Simulation summary

* diffusion of hydrogen along a Σ7 (321)[-111] symmetrical tilt grain boundary in face-centered cubic rhodium: PBEsol (remark: the same calculation in r2SCAN missed its lab check) Em of interstitial H along [-111] 0.18 eV, Em of interstitial H along [1-45] 0.30 eV